We ran r2SCAN meta-GGA on AgAu5Ga2 [I4/mmm, No. 139] (remark: doubtful) and found that its D(E) averaged from about 0.2 eV below to about 0.2 eV above EF is 0.245 states/eV per atom.
We ran HSE06 hybrid DFT on VMnGa [I4mm, No. 107] (lattice fixed to that of VMnAl) and found that its D(E) averaged from about 0.2 eV below to about 0.2 eV above EF is 0.545 states/eV per atom and its ⟨vF⟩ is 4.289 10⁵ m/s.